DFT results

crystal  space group  case  theory  remark  result
Nb-Mo-Cu-Al compound Nb3Mo3CuAl  R3, no. 146  [11-20]–[0001] shear strain: +2.4%  GGA-PBEsol  -  density of states N(E) averaged over approximately EF ± 0.2 eV 1.025 states/eV per atom; energy relative to the unstrained structure 2.860 meV atom⁻¹; shear stress τ 2.478 GPa
HgZn2PAs  P4mm  -  GGA-PBE  -  density of states N(E) averaged over approximately EF ± 0.2 eV 0.431 states/eV per atom
NaSr2OsS6 (sodium strontium osmium sulfide)  Fm-3m, no. 225  -  GGA-PBEsol  -  density of states N(E) averaged over approximately EF ± 0.2 eV 0.882 states/eV per atom
TiMoC (titanium molybdenum carbide)  P3m1, no. 156  -  GGA-PBEsol  -  density of states N(E) averaged over approximately EF ± 0.2 eV 0.631 states/eV per atom; average vF 2.016 10⁵ m/s
CdScGaC2 (cadmium scandium gallium carbide)  P-4m2, no. 115  -  LDA  doubtful  density of states N(E) averaged over approximately EF ± 0.2 eV 0.045 states/eV per atom
Fe-Co-Ni compound Fe2CoNi2  I4mm, no. 107  -  rSCAN  -  density of states N(E) averaged over approximately EF ± 0.2 eV 0.695 states/eV per atom; spin polarization near the Fermi level -63.84 %; largest on-site spin moment 2.854 μ_B
In-Sn compound In5Sn  C2/m, no. 12  +1.5% biaxial strain parallel to (010)  GGA-PBE  -  density of states N(E) averaged over approximately EF ± 0.2 eV 0.501 states/eV per atom; energy relative to the unstrained structure 0.819 meV atom⁻¹; mean in-plane stress (negative in compression) 0.223 GPa
Co-Ni-Sn compound CoNiSn2  Pnnm, no. 58  -  GGA-PBE  -  density of states N(E) averaged over approximately EF ± 0.2 eV 0.614 states/eV per atom